Computed values

With TASK, we obtain for ZnAl6SnN8 (#111) a theoretical band gap of 2.99 eV.